First-principles data

[binary-encounter-Bethe (BEB) theory on Hartree-Fock orbitals with an ωB97M-V threshold] gaseous Nb(NH2), name: amidoniobium (remark: not checked against measurements; Hartree-Fock's electronic state may differ from DFT's): total electron-impact ionization cross section at 8 eV = 0.497 Å², total electron-impact ionization cross section at 10 eV = 1.45 Å², total electron-impact ionization cross section at 12 eV = 2.56 Å², total electron-impact ionization cross section at 15 eV = 3.98 Å², total electron-impact ionization cross section at 20 eV = 5.85 Å², total electron-impact ionization cross section at 30 eV = 7.86 Å²
[binary-encounter-Bethe (BEB) theory on Hartree-Fock orbitals with an ωB97M-V threshold] gaseous Rh(cod), name: (1,5-cyclooctadiene)rhodium (remark: not checked against measurements; Hartree-Fock's electronic state may differ from DFT's): total electron-impact ionization cross section at 8 eV = 0.348 Å², total electron-impact ionization cross section at 10 eV = 1.07 Å², total electron-impact ionization cross section at 12 eV = 2.47 Å², total electron-impact ionization cross section at 15 eV = 5.31 Å², total electron-impact ionization cross section at 20 eV = 10.7 Å², total electron-impact ionization cross section at 30 eV = 18.5 Å²
[binary-encounter-Bethe (BEB) theory on Hartree-Fock orbitals with an ωB97M-V threshold] gaseous HfMeCl, name: chloro(methyl)hafnium (remark: not checked against measurements; Hartree-Fock's electronic state may differ from DFT's): total electron-impact ionization cross section at 8 eV = 0.242 Å², total electron-impact ionization cross section at 10 eV = 0.974 Å², total electron-impact ionization cross section at 12 eV = 1.69 Å², total electron-impact ionization cross section at 15 eV = 3.21 Å², total electron-impact ionization cross section at 20 eV = 6.00 Å², total electron-impact ionization cross section at 30 eV = 9.18 Å²
[binary-encounter-Bethe (BEB) theory on Hartree-Fock orbitals with an ωB97M-V threshold] gaseous Ru(EtCp)Et(CO)2, name: dicarbonyl(ethyl)(ethylcyclopentadienyl)ruthenium (remark: not checked against measurements; Hartree-Fock's electronic state may differ from DFT's): total electron-impact ionization cross section at 8 eV = 0.00237 Å², total electron-impact ionization cross section at 10 eV = 0.540 Å², total electron-impact ionization cross section at 12 eV = 1.59 Å², total electron-impact ionization cross section at 15 eV = 3.93 Å², total electron-impact ionization cross section at 20 eV = 9.81 Å², total electron-impact ionization cross section at 30 eV = 19.6 Å²
[binary-encounter-Bethe (BEB) theory on Hartree-Fock orbitals with an ωB97M-V threshold] gaseous LaBr, name: lanthanum monobromide (remark: not checked against measurements; its ionization threshold is unsure; Hartree-Fock's electronic state may differ from DFT's; a ground state's spin is unsure; spin-contaminated): total electron-impact ionization cross section at 8 eV = 2.23 Å², total electron-impact ionization cross section at 10 eV = 3.67 Å², total electron-impact ionization cross section at 12 eV = 5.17 Å², total electron-impact ionization cross section at 15 eV = 7.42 Å², total electron-impact ionization cross section at 20 eV = 9.78 Å², total electron-impact ionization cross section at 30 eV = 11.7 Å²
[binary-encounter-Bethe (BEB) theory on Hartree-Fock orbitals with an ωB97M-V threshold] gaseous SbMe2, name: dimethylantimony (remark: not checked against measurements): total electron-impact ionization cross section at 8 eV = 0.103 Å², total electron-impact ionization cross section at 10 eV = 0.689 Å², total electron-impact ionization cross section at 12 eV = 1.59 Å², total electron-impact ionization cross section at 15 eV = 2.91 Å², total electron-impact ionization cross section at 20 eV = 5.48 Å², total electron-impact ionization cross section at 30 eV = 8.75 Å²
[binary-encounter-Bethe (BEB) theory on Hartree-Fock orbitals with an ωB97M-V threshold] gaseous Hf(MeCp)2, name: bis(methylcyclopentadienyl)hafnium (remark: not checked against measurements; Hartree-Fock's electronic state may differ from DFT's; a ground state's spin is unsure): total electron-impact ionization cross section at 8 eV = 1.57 Å², total electron-impact ionization cross section at 10 eV = 3.30 Å², total electron-impact ionization cross section at 12 eV = 5.50 Å², total electron-impact ionization cross section at 15 eV = 8.55 Å², total electron-impact ionization cross section at 20 eV = 14.9 Å², total electron-impact ionization cross section at 30 eV = 24.2 Å²
[binary-encounter-Bethe (BEB) theory on Hartree-Fock orbitals with an ωB97M-V threshold] gaseous TaMeCl3, name: trichloro(methyl)tantalum (remark: not checked against measurements; Hartree-Fock's electronic state may differ from DFT's): total electron-impact ionization cross section at 8 eV = 0.0691 Å², total electron-impact ionization cross section at 10 eV = 0.303 Å², total electron-impact ionization cross section at 12 eV = 0.509 Å², total electron-impact ionization cross section at 15 eV = 1.82 Å², total electron-impact ionization cross section at 20 eV = 5.86 Å², total electron-impact ionization cross section at 30 eV = 11.1 Å²